compound; symmetry; functional; remark; excess enthalpy over a mechanical mixture of P-31m ZrNbI6 and P-31m TiNbI6 [meV per atom]
ZrTiNb2I12; C2/m, #12; rev-vdW-DF2; doubtful; 0.372